Computed values

CsMgZn3As2P [Pmm2] by r²SCAN => me* 0.27 m_e
CaSc2Au4Al [R-3m] by r²SCAN => 3d-projected electron count per Sc site in the occupied bands 2.0, centroid of the occupied Sc 3d PDOS (EF = 0) -2.42 eV, 5d-projected electron count per Au site in the occupied bands 9.6, centroid of the occupied Au 5d PDOS (EF = 0) -5.20 eV, 3p-projected electron count per Al site in the occupied bands 2.7, centroid of the occupied Al 3p PDOS (EF = 0) -3.64 eV
Na2YScS4 [P2/m] by r²SCAN => dNN(Sc–S) 2.62 Å, dNN(Y–S) 2.72 Å, dNN(Na–S) 2.85 Å
Ba3TeO4Br2 [Amm2] by r2SCAN+rVV10 shifted to the HSE06 gap => direct absorption onset at α = 1 μm⁻¹ 4.95 eV, calculated absorption threshold measured from the band-gap energy 0.48 eV, direct absorption onset at α = 10 μm⁻¹ 5.20 eV, absorption coefficient at 589 nm from direct transitions 0.00 per μm, photovoltaic efficiency limit of a 0.5 μm film from direct optical transitions 0.0 %
Th2In [I4/mcm] by r²SCAN => hyperbolic spectral bandwidth Δ(ħω) 0.00 eV, average interband ε₂ between 800 and 2500 nm 61
MgNbIrCu [F-43m] by r²SCAN => CIELAB lightness 79, redness (a*) 6, yellowness (b*) 3, CIELAB chroma C* 7
Ca2InSi2 [P4/mbm] by r²SCAN => absorption cross section per unit volume of a small sphere in water from 400 to 700 nm 15 μm²/μm³, absorption cross section per unit volume of a small sphere in water from 700 to 1350 nm 6.7 μm²/μm³
Tl2LaCeS4 [P2/m] by r2SCAN+rVV10 => dNN(Ce–S) 2.86 Å, dNN(La–S) 2.89 Å, dNN(Tl–S) 3.24 Å
Y3Ir2Si2 [Cmcm] by r²SCAN => bare conduction-electron plasma energy Ep 2.88 eV, lowest bare plasma energy over all polarisations 1.73 eV, lowest-energy plasmon 15.82 eV, absorptance averaged over the solar spectrum in the opaque limit 49 %, daylight transmittance of a 10 nm film 30 %, hyperbolic spectral bandwidth Δ(ħω) 0.00 eV
SrPtGa2 [Cmcm] by r²SCAN => ρλ figure of merit along the worst transport axis 33.1 ×10⁻¹⁶ Ω m²
YRh8P2 [C2/m] by r²SCAN => interband part of Im ε(ω) at a photon energy of 3 eV 14, interband part of Im ε(ω) at a photon energy of 5 eV 6.3
Y3CrO6 [R-3] by r2SCAN+U => magnetic moment per atom 0.30 μB per atom
Sr2Zn3Al2 [C2/m] by r²SCAN => ΔHf -0.21 eV per atom
SiP2Se6 [R3] by r2SCAN+rVV10 => effective mass of electrons in the (001) plane 0.24 m_e, me* along c 0.37 m_e
Y3RuGa [Fmmm] by r²SCAN => average Bader charge of Y 1.37 e, average Bader charge of Ru -2.40 e, average Bader charge of Ga -1.70 e
Ca2InVO6 [P2_1/c] by r²SCAN => Eg (r2SCAN, no SOC) 2.30 eV
BaPdAuSb2 [P21/m] by r2SCAN+rVV10 => absorption cross section per unit volume of a small sphere in water from 400 to 700 nm 20 μm²/μm³, absorption cross section per unit volume of a small sphere in water from 700 to 1350 nm 9.1 μm²/μm³
Rb2LaYS4 [P2/m] by r2SCAN+rVV10 => 3p-projected electron count per S site in the occupied bands 4.9, band center ε_3p − E_VBM of occupied S states -1.16 eV
YZrTaN3 [P2_1/m] by r²SCAN => CIELAB lightness 63, redness (a*) 1, yellowness (b*) 3, CIELAB chroma C* 3
LiBaGe2 [Pnma] by r²SCAN => 5p-projected electron count per Ba site in the occupied bands 6.0, centroid of the occupied Ba 5p PDOS (EF = 0) -13.67 eV, 4s-projected electron count per Ge site in the occupied bands 1.5, centroid of the occupied Ge 4s PDOS (EF = 0) -8.15 eV, 4p-projected electron count per Ge site in the occupied bands 3.4, centroid of the occupied Ge 4p PDOS (EF = 0) -2.19 eV
Eu4PdPt3 [Pmm2] by r²SCAN => magnetic moment on the palladium atom -0.08 Bohr magnetons
Sc2Ir5P2 [P4/mmm] by r²SCAN (remark: metallic, and in good metals electrons carry most of the heat) => Wiedemann–Franz estimate of κe at room temperature 30 W/(m·K), K/G 1.85, vl 5.43 km/s, transverse wave speed cT 3.04 km/s, vm 3.38 km/s, TD 408 K, theoretical minimum κL 1.1 W/(m·K)
SrPd3AgAu [P-6m2] by r²SCAN => ΔHf -0.45 eV per atom
Tl4TeSe [P21/m] by r2SCAN+rVV10 => dNN(Tl–Se) 3.02 Å, dNN(Tl–Te) 3.15 Å
Fe2OF3 [Cm] by r2SCAN+U => dNN(Fe–O) 1.84 Å, dNN(Fe–F) 1.96 Å
Sc6Ni5Ge [Immm] by r²SCAN => CIELAB lightness 66, redness (a*) 1, yellowness (b*) -7, CIELAB chroma C* 7
SrFeOS [P2_1/m] by r²SCAN => bulk modulus B0 75 GPa
ScTiRu2 [P4/mmm] by r²SCAN => CIELAB lightness 80, redness (a*) -1, yellowness (b*) 0.00, CIELAB chroma C* 1
Sr2Pt4ZnAl3 [P-4m2] by r²SCAN => R(450 nm) 54 %, R(550 nm) 66 %, R(633 nm) 67 %, R(650 nm) 66 %
ScHf2ZnN [P4/mmm] by r²SCAN => Sc 3d PDOS at EF (states/eV/Sc atom) 0.50, Hf 5d PDOS at EF (states/eV/Hf atom) 0.70, Zn 3d PDOS at EF (states/eV/Zn atom) 0.019, N 2p PDOS at EF (states/eV/N atom) 0.043
CaYCu2Ga4 [Amm2] by r²SCAN => density of electronic states at εF 0.25 per eV per atom
BaRhIn [P2_13] by r²SCAN => interband part of Im ε(ω) at a photon energy of 3 eV 8.9, interband part of Im ε(ω) at a photon energy of 5 eV 3.7